When gamma′-Fe3PtN is calculated with r2SCAN, the Bader partial charge averaged over Fe sites is 0.88 e, the Bader partial charge averaged over Pt sites is -1.13 e and the Bader partial charge averaged over N sites is -1.52 e.
When YAu2Si (Cmcm, #63) is calculated with r2SCAN, the Bader partial charge averaged over Y sites is 1.81 e, the Bader partial charge averaged over Au sites is -0.95 e and the Bader partial charge averaged over Si sites is 0.08 e.
When Zr2Pd9Ga (P4/mmm, #123) is calculated with r2SCAN, the Bader partial charge averaged over Zr sites is 1.82 e, the Bader partial charge averaged over Pd sites is -0.48 e and the Bader partial charge averaged over Ga sites is 0.65 e.
When Rb2Tl2Te2S (C2/m, #12) is calculated with r²SCAN+rVV10, the Bader partial charge averaged over Rb sites is 0.81 e, the Bader partial charge averaged over Tl sites is 0.44 e, the Bader partial charge averaged over Te sites is -0.77 e and the Bader partial charge averaged over S sites is -0.97 e.
We ran r2SCAN on BaRh3Cu2 (P6/mmm, #191) and found that its Bader partial charge averaged over Ba sites is 1.23 e, its Bader partial charge averaged over Rh sites is -0.42 e and its Bader partial charge averaged over Cu sites is 0.01 e.
We ran r²SCAN+rVV10 on AgSbSe2 (Cm) and found that its Bader partial charge averaged over Ag sites is 0.39 e, its Bader partial charge averaged over Sb sites is 0.92 e and its Bader partial charge averaged over Se sites is -0.65 e.
We ran r2SCAN on Pd3Zn3Al (R-3m) and found that its Bader partial charge averaged over Pd sites is -0.95 e, its Bader partial charge averaged over Zn sites is 0.40 e and its Bader partial charge averaged over Al sites is 1.64 e.
When Ca4Au3In (Pmm2) is calculated with r2SCAN, the Bader partial charge averaged over Ca sites is 1.38 e, the Bader partial charge averaged over Au sites is -1.49 e and the Bader partial charge averaged over In sites is -1.06 e.
We ran r2SCAN on Ba2AsF7 (C2/c, #15) and found that its Bader partial charge averaged over Ba sites is 1.74 e, its Bader partial charge averaged over As sites is 2.05 e and its Bader partial charge averaged over F sites is -0.79 e.
When GaSnO(BO3) (Pnma, #62) is calculated with r2SCAN, the Bader partial charge averaged over Ga sites is 2.03 e, the Bader partial charge averaged over Sn sites is 1.43 e, the Bader partial charge averaged over B sites is 2.41 e and the Bader partial charge averaged over O sites is -1.47 e.
We ran r2SCAN on Mg17AgZn11 (Cm) and found that its Bader partial charge averaged over Mg sites is 1.41 e, its Bader partial charge averaged over Ag sites is -2.51 e and its Bader partial charge averaged over Zn sites is -1.95 e.
When Y2Zn2Al3 (Cmcm, #63) is calculated with r2SCAN, the Bader partial charge averaged over Y sites is 1.56 e and the Bader partial charge averaged over Zn sites is -1.02 e.